DFT-PBEsol run on RuPtNiAl₃(110) surface (P4mm, no. 99), thickness t = 8.6 Å finished: mean density of states in a window of roughly ±0.2 eV centred on EF = 0.318 states/eV per atom